With GGA-PBE, we obtain for TaCrC2 (tantalum chromium carbide) (P4/mmm) (at a pressure of 5 GPa) a density of electronic states g(E) within roughly 0.2 eV on either side of the Fermi level of 0.523 states/eV per atom, a mean Fermi speed of 3.438 10⁵ m/s, a spin polarisation near the Fermi level of 44.36 % and a largest single-site spin moment (m_max) of 2.096 μ_B.